Computed values

We ran DFT-HSE06 on a Ce-for-Hf substitution in HfSiO₄ [I4₁/amd, tetragonal] (chemical potentials referenced to the elemental phases) (remark: a hybrid suits this metal reservoir poorly; not checked against measurements) and found that its formation energy with Fermi level in mid gap is 0.55 eV, its most stable charge with Fermi level in mid gap is 0.00 e, its formation energy with Fermi level at valence band top (charge 0) is 0.55 eV and its formation energy with Fermi level at valence band top (charge -1) is 4.43 eV.

When oxygen vacancy near the GeO₂/Ge(110) interface (distance to interface 1 = 4.4 Å, in a-GeO₂, Ge coordination number 2) is calculated with DFT-HSE06 (remark: one site in one model; this method missed its lab check), the isotropic Ge-73 hyperfine coupling of the atom with the most spin (charge state +1) is -669.5 MHz.

When Sr-substituted polar orthorhombic Hf₀.₇₅Zr₀.₂₅O₂ with Sr on 3.12% of cation sites and 1.56% of the O sites vacant to compensate it (at zero stress, one Hf₂₃Zr₈SrO₆₃ SQS realization, spatially uniform switching, roles of polar and spacer layers exchanged) is calculated with DFT-PBEsol (remark: not checked against measurements; another path to the same state is lower), the switching barrier is 96.0 meV per formula unit.

We ran r2SCAN on HSE06 geometries on a defect pair of a C-for-O substitution and a Si-for-Hf substitution in polar orthorhombic HfO₂ [Pca2₁, orthorhombic] (charge +1, spin 1/2, on the O site with 4 Hf at a mean 2.18 Å, about C1 symmetry, nucleus: Hf with 7 O at 2.03 to 2.27 Å, 3.47 Å from the atom with the most spin) (remark: the electron may be partly the host's own) and found that its net spin on the atom (in its Voronoi cell) is 0.011 electrons.

When a Mg-for-Al substitution in ordered Ga₀.₂₅Al₀.₇₅P [P4̄3m, cubic] (ordered alloy, chemical potentials referenced to the elemental phases) is calculated with DFT-HSE06 (remark: not checked against measurements), the formation energy with Fermi level in mid gap is 0.84 eV, the most stable charge with Fermi level in mid gap is -1 e and the formation energy with Fermi level at valence band top (charge -1) is 2.00 eV.

We ran DFT-r2SCAN on a Te-for-O substitution in c-In₂O₃ (spin-polarized, total moment 0 μB at charge state +4 and 1 μB at charge state +3) (remark: it has rearranged away from the named sites; one charge is never the lowest (negative U); such values missed their lab check) and found that its relaxation energy (charge +4, from the geometry of charge +3) is 1.03 eV, its Huang Rhys factor (charge +4, from the geometry of charge +3) is 41, its effective phonon energy (charge +4, along the +4/+3 configuration coordinate) is 22 meV and its effective phonon energy (charge +3, along the +4/+3 configuration coordinate) is 20 meV.

We ran optB88-vdW//rev-vdW-DF2 on COOH adsorbed on Mo(110) precovered with 1.7 (CH3)3CN per nm² (1.75 nm² cell) (remark: the same calculation in rev-vdW-DF2 missed its lab check on clean surfaces) and found that its formation energy (against H2O(g), CH4(g) and H2(g)) is 0.39 eV.

We ran DFT-HSE06 on N on B's site in BN [F-43m] (charge -1, spin 1/2, about Cs symmetry, nucleus: B with 4 N at 1.48 to 1.58 Å, 1.48 Å from the atom with the most spin, mean of 2 alike) (remark: in a test radical the isotropic part was over 25% off the all-electron value) and found that its principal ¹¹B hyperfine value (smallest in size) is -9.41 MHz, its principal ¹¹B hyperfine value (middle in size) is -14.7 MHz, its principal ¹¹B hyperfine value (largest in size) is -16.8 MHz and its core-polarization part of the isotropic ¹¹B hyperfine coupling is 1.12 MHz.

We ran DD-r2SCAN on a Sn-for-Mg substitution in MgO (spin-polarized, total moment 1 μB at charge state +1 and 0 μB at charge state 0) (remark: one charge is never the lowest (negative U); such values missed their lab check) and found that its vertical emission energy if radiative (electron capture at charge +1) is 1.50 eV, its vertical photoionization energy (electron release from charge 0) is 4.48 eV, its vertical emission energy if radiative (hole capture at charge 0) is 4.14 eV and its vertical photoionization energy (hole release from charge +1) is 7.12 eV.

We ran r2SCAN+rVV10 on an α-In₂Se₃-type monolayer of AlInS₃ (S-Al-S-In-S from the bottom) (reversed form (fourfold metal above) on the polar form's lattice, polar form being the one with its fourfold metal below) (remark: not checked against measurements) and found that its shortest Al-S distance (Al with 6 neighbors) is 2.40 Å, its longest Al-S distance (Al with 6 neighbors) is 2.61 Å, its shortest In-S distance (In with 4 neighbors) is 2.39 Å and its longest In-S distance (In with 4 neighbors) is 2.48 Å.

We ran binary-encounter-Bethe (BEB) theory on G0W0 levels//ωB97X-D3(BJ) on gaseous GeMe3 (name: trimethylgermanium) (remark: not checked against measurements) and found that its electron-impact ionization rate coefficient (Maxwellian electrons, kT = 2 eV) is 6.5e-16 m³/s, its electron-impact ionization rate coefficient (Maxwellian electrons, kT = 3 eV) is 4.1e-15 m³/s, its electron-impact ionization rate coefficient (Maxwellian electrons, kT = 5 eV) is 2.3e-14 m³/s and its electron-impact ionization rate coefficient (Maxwellian electrons, kT = 10 eV) is 1.1e-13 m³/s.

When a free-standing 0.63 nm thick (01-12) film of Pt2Al3 [P-3m1] (9 atomic layers, 300 K, current along [01-1-1]) is calculated with DFT-r2SCAN (remark: not checked against measurements), the ballistic conductance per width is 3.21 G₀/nm, the ballistic conductance per cross-sectional area is 0.392 ×10¹⁵ S/m², the ratio to the bulk's ballistic conductance per area is 0.891 and the ratio to the bulk's conductivity (at the same constant relaxation time) is 0.416.